DFT results

## SrBe2P2 (I4/mmm)
HSEsol results
ΔE_f: -0.82 eV per atom

## F₅OSrTi₂ (I4mm, no. 107)
DFT-r2SCAN results
calculated density: 4.11 g/cc
atomisation energy per atom: 5.59 eV per atom
density of states at the Fermi level: 0.333 per eV per atom